DFT results

Within hybrid DFT (HSE06), Si on Ga's site next to a vacancy of P in zinc-blende GaP in F-43m (charge -1, spin 1/2, about C1 symmetry, nucleus: P with 4 Ga at 2.35 to 2.41 Å, 2.41 Å from the atom with the most spin) (remark: a lower, rearranged state exists; the isotropic part lacks core polarization) is found to have a ³¹P Fermi contact hyperfine constant of 156 MHz and a dipolar ³¹P hyperfine coupling T (A∥ = A_iso + 2T) of 19.5 MHz.